First-principles data

crystal	space group	case	method	remark	surface energy γ [J m⁻²]
tetragonal Sc₂Sb	No. 129	(101)-oriented surface, thickness t = 3.7 Å	DFT-LDA	doubtful: it includes the strain energy of another functional's geometry	1.58